Computed values

1. 4H-SiC(000-1) with bilayer steps and an adsorbed H layer, reaction H(g) + H* → H2(g) (abstraction by a radical) at a surface Si atom at a step's edge, 2.62 nm² slab cell: r2SCAN+rVV10 (remark: this method missed its lab check on barriers; no saddle was found) activation barrier (from the start of the path) 0.00 eV, overall barrier (largest rise from any state to a later one, desorption included) 0.06 eV